TiRuIrAl (space group P4mm), +2.4% biaxial strain in the (110) plane by MACE-MPA-0 (machine-learned potential) => volume 14.6 Å³/atom
CaLaSn2O6 (space group R32, #155) by LDA => formation energy -2.46 eV/atom
ScAlO3 (space group R32, #155), ε_biax = -2% in the (0001) plane by GGA-PBE => strain normal to the (0001) plane 1.544 %
BiSbSeTe2, sheet, -3% uniaxial strain along the shortest lattice vector by HSE06@PBE => ionization energy 5.13 eV
TiMoS4 (space group P-6m2, #187) by GFN1-xTB (tight binding) (remark: doubtful: it relaxed to a cell whose proportions differ from the given one's by over 8%) => lowest optical phonon at the zone centre (negative if imaginary) 16.45 cm⁻¹
ordered In0.25Ga0.75Se0.5S0.5 (space group P3m1, #156), +2% [11-20] uniaxial strain by LDA => mean electron effective mass 0.11 m_e
Ba2NbSnO6 (space group P4/mmm, #123) by SevenNet-l3i5 (machine-learned potential) => lowest optical phonon at the zone centre (negative if imaginary) 76.66 cm⁻¹
orthorhombic TiNiSi (space group Pnma) by WC => computed band gap 0.00 eV
ordered SnHf0.5Zr0.5O3 (space group P4/mmm, #123) by GGA-PBEsol (remark: doubtful) => mean electron effective mass 0.24 m_e
Ru7Cu (space group P4/mmm) by GFN1-xTB (tight binding) (remark: doubtful: it relaxed to a cell whose proportions differ from the given one's by over 8%) => lowest optical phonon at the zone centre (negative if imaginary) -166.0 cm⁻¹
wurtzite InBi by LDA (remark: doubtful) => density of states within about 0.2 eV of the Fermi level 0.051 states/eV per atom
ordered Si0.5Ge0.5 (space group P3m1, #156) by HSE06 => computed band gap 1.12 eV; vs measured: Si0.5Ge0.5 (alloy, amorphous): optical gap 1.45 eV (film, hydrogenated a-Si,Ge:H, about 50 at.% Ge, glow discharge, Tauc plot)
YAlBN3 (space group P-3m1, #164) by r2SCAN+rVV10 => density of states within about 0.4 eV of the Fermi level 0.255 states/eV per atom
LaScO3 (space group P3m1, #156) by GGA-PBEsol => density 5.681 g/cm³, lattice constant a 3.679 Å, lattice constant c 5.780 Å; vs measured: LaScO3 (perovskite, Pnma): density 5.786 g/cm³ (from unit-cell volume)
alpha-quartz GeO2 by GGA-PBE => computed smallest direct gap 3.291 eV; vs measured: band gap 6.6 eV (hexagonal, quartz type)
TiCrCSi (space group R3m, #160) by r²SCAN => density of states within about 0.2 eV of the Fermi level 0.914 states/eV per atom, mean Fermi velocity 2.380 10⁵ m/s
cubic Pt3Al by LDA (remark: doubtful: it includes the strain energy of another functional's geometry) => energy relative to the P4/mbm structure 9.52 meV/atom
MgSnO3 (space group R32) by SevenNet-l3i5 (machine-learned potential) => formation energy -2.06 eV/atom
PbGeC2 (space group P-4m2), +2% uniaxial strain along [110], other dimensions held by GGA-PBEsol (remark: without LO-TO splitting) => highest zone-center phonon frequency 614 cm-1
LaPrZn6Si4 (space group P6/mmm, #191), ε_biax = -2.4% in the (0001) plane by GGA-PBEsol => lattice constant a 5.329 Å, lattice constant c 8.225 Å, density 6.440 g/cm³, mean distance to the nearest neighbour 2.647 Å, shortest distance from Zn to its first shell of neighbours 2.556 Å, longest distance from Zn to its first shell of neighbours 2.664 Å
Rb2ScAgBr6 (space group P4/mmm, #123), ordering with P4/mmm symmetry, 67% of pairs unlike by GGA-PBE => volume 34.3 Å³/atom
CsTlBrF2 (space group Imm2) by PBEsol+D3(BJ) => computed band gap 2.28 eV
ordered BaZr0.5Ti0.5O3 (space group Pmm2, #25), +0.75% [001] uniaxial strain by GGA-PBEsol => energy relative to the unstrained cell 0.362 meV/atom, uniaxial stress, positive in tension 1.355 GPa
ordered Ge0.5Si2.5N4 (space group Pm, #6), -2.25% [001] uniaxial strain by GFN1-xTB (tight binding) => computed band gap 4.12 eV
L21 MnAu2Al by GGA-PBEsol => computed band gap 0.00 eV
Nb5P6 (space group P63/mcm, #193), ε_biax = -1.5% in the (0001) plane by GGA-PBEsol => lattice constant a 5.918 Å, lattice constant c 11.68 Å, density 6.095 g/cm³, mean distance to the nearest neighbour 2.474 Å, shortest distance from Nb to its first shell of neighbours 2.473 Å, longest distance from Nb to its first shell of neighbours 2.577 Å
fcc Pt by LDA => elastic constant C44 89.61 GPa, Poisson's ratio (Hill average) 0.388, longitudinal speed of sound in a polycrystal 4.256 km/s, transverse speed of sound in a polycrystal 1.822 km/s, elastic Debye temperature 250.1 K; vs measured: C44 76.5 GPa (single crystal, 300 K), Poisson's ratio 0.38 (fcc), longitudinal speed of sound 3.96 km/s (polycrystal, 293 K), transverse speed of sound 1730 m/s (293 K), Debye temperature 240 K (calorimetric, low-temperature limit)
Mn2Fe3Pt3 (space group Pmm2, #25) by PET-OMat-S (machine-learned potential) (remark: without LO-TO splitting) => highest zone-center phonon frequency 298 cm-1
ordered HfS0.5Se1.5 (space group P-3m1, #164), ordering with P-3m1 symmetry, 25% of pairs unlike by MACE-MPA-0+D3(BJ) (machine-learned potential) => volume 23.3 Å³/atom
dreyerite (BiVO4) by LDA => computed smallest direct gap 2.651 eV
MgO (space group Fm-3m) by GW (G0W0 from PBE) => computed smallest direct gap 7.300 eV; vs measured: band gap 7.83 eV
ordered Ta0.5Nb0.5N (space group P3m1, #156) by LDA (remark: doubtful: it includes the strain energy of another functional's geometry) => formation energy -1.08 eV/atom